First-principles data

- ordered Hf0.5Zr0.5S2 [P2_1/m]: PBE (remark: doubtful: it includes the strain energy of another functional's geometry) formation energy -1.6 eV per atom
- TaHfC [P3m1]: PBEsol formation energy -0.6 eV per atom
- TlNb4O5F [P4/mmm]: PBEsol formation energy -2.2 eV per atom
- Hg2GeSe4 [Aem2]: PBE (remark: doubtful: it includes the strain energy of another functional's geometry) formation energy -0.1 eV per atom
- InSn3 [Fm-3m]: revPBE (remark: doubtful: it includes the strain energy of another functional's geometry) formation energy 0.1 eV per atom
- Na6GeS [P-6m2]: PBEsol formation energy -0.3 eV per atom
- Cu3Ag3Sn2 [Pm]: PET-OMat-S (machine-learned potential) formation energy 0.1 eV per atom
- TlMnLaMoO6 [F-43m]: LDA (remark: doubtful: it includes the strain energy of another functional's geometry) formation energy -2.2 eV per atom
- MgScTe2I [I-4m2]: PBE formation energy -0.9 eV per atom
- CdMg2Bi2 [P-3m1]: LDA formation energy -0.1 eV per atom
- Li2Au3H6 [C2/m]: SevenNet-l3i5 (machine-learned potential) formation energy 0.0 eV per atom
- Mg2HgZnO4 [Amm2]: PBE formation energy -1.7 eV per atom
- H2TaNbO6 [R-3]: LDA formation energy -2.4 eV per atom
- ordered GaTe0.5Se0.5 [P-6m2]: PBE+D3(BJ) formation energy -0.4 eV per atom
- SrPbTi2O6 [P4mm]: r2SCAN (remark: doubtful: it includes the strain energy of another functional's geometry) formation energy -3.0 eV per atom
- GeTe [P63mc]: MACE-MPA-0 (machine-learned potential) (remark: doubtful: it includes the strain energy of another functional's geometry) formation energy 0.0 eV per atom; vs observed: GeTe (R3m): formation enthalpy = -7.8 kcal/mol (298 K)